DFT results

Within r2SCAN, PbBiO2I (Cmcm) is found to have a magnetic moment of 0.00 μB per atom. Within r²SCAN+rVV10, Al4 O7 Sr1 (#15) is found to have a magnetic moment of 0.00 μB per atom. Within r2SCAN, Al1 F4 Rb1 (#59) is found to have a magnetic moment of 0.00 μB per atom. As1 Rh1 S1 (#198) was studied in r²SCAN+rVV10, where its magnetic moment equals 0.00 μB per atom. Au1 K1 Se1 (#63) was studied in r2SCAN, where its magnetic moment equals 0.00 μB per atom. Ag1 La2 Ni2 (#65) was studied in r2SCAN, where its magnetic moment equals 0.00 μB per atom. Within r²SCAN+U, Ba1 F6 Ni2 (#62) is found to have a magnetic moment of 0.00 μB per atom. orthorhombic Ag<sub>2</sub>SO<sub>4</sub> was studied in r²SCAN+rVV10, where its magnetic moment equals 0.00 μB per atom.